Simulation summary

crystal; space group; case; theory; remark; result
tetragonal GeO2; -; Si incorporated on the Ge sublattice (SiGe), with 1 × 10²⁰ cm⁻³ of charge-neutral defects; r2SCAN + T-matrix and Boltzmann transport; this method missed its lab check; "mean phonon-defect scattering rate from the mass change alone (1.5 THz) 0.056 ns⁻¹; mean phonon-defect scattering rate from the mass change alone (2 THz) 0.17 ns⁻¹; mean phonon-defect scattering rate from the mass change alone (3 THz) 0.90 ns⁻¹; mean phonon-defect scattering rate from the mass change alone (4 THz) 3.6 ns⁻¹; mean phonon-defect scattering rate from the mass change alone (6 THz) 26 ns⁻¹; mean phonon-defect scattering rate from the mass change alone (8 THz) 52 ns⁻¹"
H interstitial in 5:1:3 (In:Ga:Zn) amorphous In-Ga-Zn oxide; -; sample #1, 168 atoms; HISS; "a learned potential made the glass; not checked against measurements"; "transition level below conduction band (+1/-1, between each charge's most stable site, counting only the hydride at -1) -0.64 eV; transition level below conduction band (+1/-1, between each charge's most stable site) -0.64 eV"
clean C54-TiSi2(001); -; C atom (bonded to 3 H and C) of intact adsorbed EtOH, areal coverage of 0.64 per square nanometer; r2SCAN ΔSCF on r2SCAN+rVV10 geometries; "not checked against measurements; the thin slab distorts; the surface is metastable, as it has a lower form; the hole is probably overscreened in this small cell"; "core-level C 1s binding-energy shift (relative to C bonded to 3 H and C in gaseous EtOH, after adding the adsorbate-free surface's work function) -0.80 eV; final-state (screening) part of the C 1s shift (relative to C bonded to 3 H and C in gaseous EtOH, after adding the adsorbate-free surface's work function) -1.87 eV"
water attack on cluster-modeled SiCN (Si(OH)3-NHCH3) with Si-N bond rupture in aqueous solution; -; neat H₂O, associative path, 3 added explicit H₂O; PBE0-D3(BJ)/SMD//B3LYP-D4; "this method missed its lab check; ωB97M-V's Si-N barriers are far below those from measured etch rates"; "Gibbs energy barrier at 25 °C (largest rise from the reactants or any minimum reached first) 46.6 kJ/mol; log10 of the Eyring rate per bond in s⁻¹ (25 °C, in pure water) 4.6"
gas-phase dissociative electron attachment e⁻ + SiCpF2 → SiF2⁻ + Cp; -; -; CCSD(T)//ωB97X-D3(BJ); not checked against measurements; thermochemical threshold energy at 0 K 0.77 eV
non-crystalline In-Zn oxide of metal composition In:Zn = 1:3; -; "Zn atom (bonded to 4 O; 3.96 Å from the defect) at interstitial H (charge -1; as a hydroxyl; nearest metals In at 2.4 Å, Zn at 2.5 Å, Zn at 2.6 Å, Zn at 2.8 Å and Zn at 2.9 Å)"; r2SCAN; "not checked against measurements; a learned potential made the glass; it may ionize in a larger cell; metals trap two of the electrons, and in HSE06 such forms are almost never as stable as charge +1; includes a lasting rearrangement of the glass; without the cell's charged background, about 0.2 eV higher per unit of positive charge; with the core hole its sign may differ"; "initial-state Zn 1s binding-energy shift (relative to its element's mean in the defect-free film) 0.49 eV; initial-state Zn 1s binding-energy shift (relative to the same atom without the defect) 0.16 eV"
gaseous Al(iBu)2; -; name: diisobutylaluminium; ωB97M-V//ωB97X-D3(BJ); -; root-mean-square radius of the extra electron's orbital in the relaxed anion 2.2 Å
amorphous InGaZnO4; -; "O atom (neighbours In at 2.09 Å (which has 5 O), In at 2.10 Å (5 O), In at 2.14 Å (5 O); 2.63 Å from the defect) at an O vacancy (charge +2; the missing O was bonded to 2 In and 2 Zn; nearest metals Zn at 2.2 Å, In at 2.4 Å, In at 2.4 Å, Ga at 3.0 Å and Zn at 3.5 Å), 1 eV broadening, energy scale calibrated to ZnO's measured peak"; LAK with a full core hole on r2SCAN geometries; "such values missed their lab check; a learned potential made the glass; includes a lasting rearrangement of the glass"; "onset of the O K-edge absorption (where the cross-section reaches 0.25 Mb) 530.95 eV; centroid of the O K-edge absorption (over 528 to 548 eV) 538.34 eV; peak energy of the O K-edge absorption (1st of 4 peaks) 532.1 eV; peak energy of the O K-edge absorption (2nd of 4 peaks) 536.3 eV; peak energy of the O K-edge absorption (3rd of 4 peaks) 538.4 eV; peak energy of the O K-edge absorption (4th of 4 peaks) 546.9 eV"
amorphous HfO2 with 6.7 OH/nm²; -; "reaction O-H* + Hf(NMe2)4 → O-Hf(NMe2)3* + HNMe2 (Hf(NMe2)4 = tetrakis(dimethylamido)hafnium) at a full inhibitor layer of 1,3-dimethylimidazol-2-ylidene (bound by IMe + H* → C5H9N2*; 0.8 per nm²), surface cell area 1.19 nm², p = 10 Pa"; transition-state theory on optB88-vdW//r2SCAN+rVV10; "not checked against measurements; one patch of a glass that a learned potential made; with estimated vibrations"; "log10 of the reverse rate constant in s⁻¹ (250 °C) 3.4; Arrhenius activation energy of desorption of the gaseous product (250 °C) 0.91 eV; log10 of the rate constant of desorption of the gaseous product in s⁻¹ (250 °C) 10.4; log10 of the reaction probability per collision (250 °C) 0.0"
bare ruthenium(0001); -; "dicarbonyl(cyclopentadienyl)(ethyl)ruthenium adsorbed on a full inhibitor layer of (dimethylamino)trimethylsilane (bound by SiMe3(NMe2) → SiC5H14N* + ½ H2; 1.9 per nm²), less one molecule per cell,, surface cell area 1.57 nm², p = 10 Pa"; transition-state theory on optB88-vdW//r2SCAN+rVV10; "not checked against measurements; with estimated vibrations"; log10 of the equilibrium fractional coverage by the intact molecule, ignoring reactions (250 °C) 0.0
a-In–Ga–Zn–O with cation ratio In:Ga:Zn = 4:2:3; -; O atom (neighbours Zn at 1.99 Å (which has 4 O), In at 2.20 Å (5 O), In at 2.21 Å (6 O), In at 2.28 Å (6 O)), melt-quench model no. 4, without defects, 1 eV smearing, energy calibration from the experimental ZnO peak position; LAK with a full core hole on r2SCAN geometries; "such values missed their lab check; a learned potential made the glass"; "onset of the O K-edge absorption (where the cross-section reaches 0.25 Mb) 531.35 eV; centroid of the O K-edge absorption (over 528 to 548 eV) 538.17 eV; peak energy of the O K-edge absorption (1st of 3 peaks) 532.7 eV; peak energy of the O K-edge absorption (2nd of 3 peaks) 537.3 eV; peak energy of the O K-edge absorption (3rd of 3 peaks) 540.0 eV"
free-standing pristine h-BN monolayer with one Cs adatom; -; adatom at its binding site; r2SCAN+rVV10; -; "Bader charge of Cs 0.19 e; Hirshfeld moment of Cs 0.73 μB; net spin moment 1 μB; shortest Cs-N distance 3.69 Å; shortest Cs-B distance 3.71 Å"
Mo3Si(110) slab with one Sb atom substituted at the Mo site 4.1 Å below its Si-terminated surface; -; -; rev-vdW-DF2; this method missed its lab check on pure metals; substitution energy (Sb taken from gaseous SbH3 minus 3/2 H2, Mo returned to solid Mo) 1.57 eV
5-layer stack of GaSe in AbbA BccB CaaC AbbA BccB stacking; -; anion positions in capital letters, lowest atomic plane first; LDA; not checked against measurements; "mean electrostatic potential at layer 2's atoms minus layer 1's (from the bottom) -20.3 mV; mean electrostatic potential at layer 3's atoms minus layer 2's (from the bottom) -28.8 mV; mean electrostatic potential at layer 4's atoms minus layer 3's (from the bottom) -30.6 mV; mean electrostatic potential at layer 5's atoms minus layer 4's (from the bottom) -41.5 mV"
diffusion of the interstitial N along the Σ3 (111)[1-10] symmetric tilt grain boundary in CsCl-type NiAl; -; -; r2SCAN; not checked against measurements; "migration barrier (along [1-10]) 1.07 eV; migration barrier (along [11-2]) 1.07 eV; migration barrier in the easiest direction minus the bulk's 0.53 eV; migration barrier in the easiest direction minus the bulk's, plus the segregation energy -0.69 eV"
β-Si3N4(0001) surface with 6.0 NH2 and 6.0 NH groups per nm²; -; "N atom (in BClH2N; bonded to 2 H and B; donating an H bond to N) of the adsorbed product of the step N-BCl2* + NH3 → N-BCl(NH2)* + HCl (earlier: BCl3 binds at N-H and loses Cl as HCl), areal coverage of 0.67 per square nanometer"; HSE06 ΔSCF on r2SCAN+rVV10 geometries; "not checked against measurements; the product may have lower forms"; core-level N 1s binding-energy shift (relative to N bonded to 3 H in gaseous NH3) -2.99 eV
amorphous Si2N2O substrate exposing 1.7 NH2, 3.4 OH and 3.4 NH sites per square nanometer; -; reaction O-H* + Ru(EtCp)2 → O-Ru(EtCp)* + EtCpH (Ru(EtCp)2 = bis(ethylcyclopentadienyl)ruthenium), surface cell area 1.18 nm²; r2SCAN+rVV10; "its edge-sharing tetrahedra may be unusually reactive; one patch of a glass that a learned potential made; the slab has a lower form"; length of the new Ru-O bond in the product 1.92 Å
reaction Zr(N(CH3)2)3* → Zr(N(CH3)2)2* + N(CH3)2* on Si-terminated ZrSi2(021) (axes c < a < b); -; -; harmonic transition-state theory on optB88-vdW//rev-vdW-DF2; the same calculation in rev-vdW-DF2 missed its lab check on barriers; "log10 of the forward rate constant in s⁻¹ (200 °C) 10.5; log10 of the forward rate constant in s⁻¹ (300 °C) 10.9; log10 of the forward rate constant in s⁻¹ (400 °C) 11.1; log10 of the backward rate constant in s⁻¹ (300 °C, per site at unit coverages) 4.8"
gas-phase reaction Hf(NH2)4 → Hf(NH2)3 + NH2; -; -; PBE0-D3(BJ); not checked against measurements; "bond dissociation enthalpy at 298 K 424.6 kJ/mol; reaction entropy at 298 K and 1 bar 155 J/(mol K)"
otherwise H-terminated Si(111); -; "band of the Si-P stretch of PH2 bonded to Si (mixed with the motion of the slab's own bonds; one mode per cell) at the reacting site after the step PH3(g) → PH2* + H* (at two neighbouring top atoms (bare Si and bare Si)), 1.2 nm² surface cell"; rev-vdW-DF2; "not checked against measurements; the product may have lower forms"; infrared intensity (per cell, field normal to the surface) 1.6 km/mol
amorphous SiO2 with 4.1 OH/nm²; -; "reaction O-H* + Mo(NtBu)2(NMe2)2 → O-Mo(NtBu)2(NMe2)* + HNMe2 (Mo(NtBu)2(NMe2)2 = bis(tert-butylimido)bis(dimethylamido)molybdenum) at a full inhibitor layer of acetic acid (bound by AcOH + OH* → C2H3O2* + H2O; 3.4 per nm²), less one molecule per cell,, surface cell area 1.45 nm², p = 10 Pa"; transition-state theory on ωB97M-V//r2SCAN+rVV10; "not checked against measurements; an unconfirmed saddle; one patch of a glass that a learned potential made; the separated products may be too high; the slab has a lower form; with estimated vibrations"; "log10 of the net rate per site in s⁻¹, ignoring competing reactions (150 °C) 4.1; log10 of the net rate per site in s⁻¹, ignoring competing reactions (250 °C) 3.8; log10 of the net rate per site in s⁻¹, ignoring competing reactions (350 °C) 2.9"
cyclo[C(CHCH3)CHCHCHCH] adsorbed on Al-terminated RuAl(100) precovered with 7.4 Al per nm²; -; supercell area of 1.07 nm²; rev-vdW-DF2; "this method missed its lab check on clean surfaces; an adsorbed state may be short-lived"; "adsorption energy (negative if bound) -1.98 eV; change in adsorption energy from the clean surface (positive if weaker) 0.66 eV"
cobalt silicide (CoSi2); No. 225; Sb incorporated on the Co sublattice (SbCo); r2SCAN; not checked against measurements; "formation energy relative to that of Sb's most stable site (extreme Co-rich limit, where a native defect costs no energy) 1.89 eV; formation energy relative to that of Sb's most stable site (extreme Si-rich limit, where a native defect costs no energy) 0.48 eV; formation energy relative to that of Sb's most stable site (chemical potentials midway between their two extremes) 1.18 eV"
Os; P63/mmc; -; RPBE on rescaled r2SCAN geometries; not checked against measurements; bulk ballistic conductance per area at 300 K (along [1-210]) 1.17 ×10¹⁵ S/m²